r2SCAN+rVV10 predicts that Cl2LuS2Sc [Pmm2] has a hole mass (along a) of 0.42 m_e and a hole mass (along b) of 0.75 m_e.
DFT-r2SCAN gives F7Sc2Tl [Cmmm] a hole mass (along c) of 3.6 m_e, a hole mass (along b) of 4.2 m_e and a hole mass (along a) of 8.9 m_e.
DFT-r2SCAN predicts that F6K2Np [Immm] has a hole mass (along a) of 12 m_e.
r2SCAN+U gives Ac2FeMgO6 [C2/m] a hole mass (at 12° from the normal to the bc plane) of 1.3 m_e, a hole mass (at 12° from c) of 3.4 m_e and a hole mass (along b) of 4.0 m_e.
DFT-r2SCAN predicts that MnNa5S4 [Pmmn] has a hole mass (along a) of 0.87 m_e, a hole mass (along b) of 3.9 m_e and a hole mass (along c) of 23 m_e.
r2SCAN+rVV10 gives BiCs3Sm2Te6 [C2/m] a hole mass (along b) of 1.3 m_e, a hole mass (at 2° from a) of 1.4 m_e and a hole mass (at 2° from the normal to the ab plane) of 4.5 m_e.
r2SCAN+rVV10 predicts that Rb3Pr3P4S16 [P-1] has a hole mass (at 30° from [1−1−1]) of 1.6 m_e, a hole mass (at 9° from [111]) of 5.2 m_e and a hole mass (at 22° from [01−1]) of 9.9 m_e.
DFT-r2SCAN gives Ca2Na3O6Pu [C2/m] a hole mass (along b) of 15 m_e and a hole mass (at 16° from the normal to the bc plane) of 21 m_e.
DFT-r2SCAN gives O6SSr3 [Cmc21] a hole mass (along c) of 0.78 m_e.
DFT-r2SCAN predicts that Ba3AlN3 [P21/c] has a hole mass (along b) of 1.5 m_e, a hole mass (at 8° from a) of 1.6 m_e and a hole mass (at 8° from the normal to the ab plane) of 3.3 m_e.
DFT-r2SCAN predicts that NaCd2GaS4 [I-42m] has a hole mass (in the ab plane) of 1.1 m_e and a hole mass (along c) of 0.58 m_e.
DFT-r2SCAN predicts that HfN2SeTh [P21/m] has a hole mass (along b) of 0.49 m_e, a hole mass (at 4° from [101]) of 1.1 m_e and a hole mass (along [10−1]) of 1.4 m_e.
r2SCAN+rVV10 predicts that TlSrBr3 [P21/m] has a hole mass (along a) of 1.0 m_e and a hole mass (along b) of 2.2 m_e.
r2SCAN+U predicts that BiCrO4 [Cmmm] has a hole mass (along c) of 1.7 m_e, a hole mass (along b) of 6.0 m_e and a hole mass (along a) of 6.9 m_e.
r2SCAN+rVV10 predicts that Cl4NaTl [I41/a] has a hole mass (in the ab plane) of 3.8 m_e and a hole mass (along c) of 24 m_e.
r2SCAN+U+rVV10 predicts that RbMoBr6 [C2/c] has a hole mass (along a) of 0.54 m_e and a hole mass (along b) of 1.4 m_e.
r2SCAN+rVV10 gives C24H32Br2N4O6 [P-1] a hole mass (at 9° from [110]) of 3.9 m_e and a hole mass (at 18° from [1−10]) of 4.2 m_e.
r2SCAN+rVV10 predicts that Cl6SnZr [R-3] has a hole mass (in the ab plane) of 2.1 m_e and a hole mass (along c) of 2.5 m_e.
DFT-r2SCAN predicts that H5K3Mg [I4/mcm] has a hole mass (in the ab plane) of 5.4 m_e and a hole mass (along c) of 2.1 m_e.
DFT-r2SCAN predicts that GeKNO [Pca21] has a hole mass (along a) of 2.9 m_e, a hole mass (along c) of 3.2 m_e and a hole mass (along b) of 8.4 m_e.
r2SCAN+rVV10 gives C24H10N2Na2O18Zn4 [C2/m] a hole mass (along b) of 14 m_e, a hole mass (at 8° from [101]) of 23 m_e and a hole mass (at 10° from [10−1]) of 45 m_e.
r2SCAN+rVV10 predicts that Ag(C8H6ON4S)(PF6) [Cm] has a hole mass (along b) of 1.2 m_e, a hole mass (at 2° from a) of 1.5 m_e and a hole mass (at 2° from the normal to the ab plane) of 12 m_e.
DFT-r2SCAN gives ZnSO4 [I-4] a hole mass (in the ab plane) of 4.9 m_e and a hole mass (along c) of 7.5 m_e.
r2SCAN+U gives As2FeK3O6 [P-3m1] a hole mass (in the ab plane) of 1.3 m_e and a hole mass (along c) of 2.0 m_e.